Computed values

Calculations on AgAu6 (P4/mmm, #123) with DFT (LDA) yield a near-Fermi-level density of states (DOS, window half-width ≈ 0.4 eV) of 0.255 states/eV per atom.
Calculations on the (100) facet of GaAgBaGe2 (I-4m2, #119) (film 9.2 angstroms in thickness) with DFT (LDA) yield a surface formation energy of 0.86 J/m².
With LAK, we obtain for Ga5BN6 (P-62m) (remark: doubtful: it includes the strain energy of another functional's geometry) an enthalpy of mixing ΔH_mix from the P-6m2 end members BN and GaN of 133.8 meV atom⁻¹.
With DFT-HSE06, we obtain for the (11-20) facet of NbZr2HfN4 (R-3m, #166) (film 4.8 angstroms in thickness) a near-Fermi-level density of states (DOS, window half-width ≈ 0.2 eV) of 0.528 states/eV per atom.
With SevenNet-0 (machine-learned potential), we obtain for neutral Va_W (next to 12 Co, 1 Nb and 3 Ta) in ordered Ta0.5Nb0.5WCo4 (P3m1, #156) (36 atoms per supercell, pure elements as reference) a formation energy of 2.67 eV.
With DFT-HSE06, we obtain for a two-dimensional structure of InScS3 an electron affinity (EA) of 4.08 eV.
With DFT (LDA), we obtain for the (100) facet of Co4TiGe6 (I-42m, #121) (film 9.1 angstroms in thickness) a near-Fermi-level density of states (DOS, window half-width ≈ 0.2 eV) of 0.860 states/eV per atom, a spin polarization near the Fermi level of -26.31 % and a maximum spin magnetic moment on a single atom of 1.055 Bohr magnetons.
With DFT-PBEsol, we obtain for the (10-11) surface of Yb5Si3 (P63/mcm) (7.1 Å film) (remark: doubtful: the cells may differ in a second way, such as a distortion that only some of them made, so their differences needn't come from the stated change) a surface formation energy of 1.09 J/m².
Calculations on a two-dimensional structure of VMgI4 with DFT-PBEsol yield a maximum spin magnetic moment on a single atom of 2.705 Bohr magnetons.
Calculations on the (110) surface of Co3Al2Si (P4/mmm) (3.9 Å film) with DFT-r2SCAN yield an E_vac − E_F of 4.65 eV.
With DFT-HSE06, we obtain for the (100) facet of ZnSr2Sb2 (Cmc21, #36) (film 4.6 angstroms in thickness) a computed bandgap of 1.62 eV.
With DFT-r2SCAN, we obtain for Bi_Cd (site 1 of 2) in ordered Cd0.5Hg0.5S0.5Se0.5 (Pm, #6) (substitution level 1/8) (remark: doubtful) a substitution energy of 2.02 eV.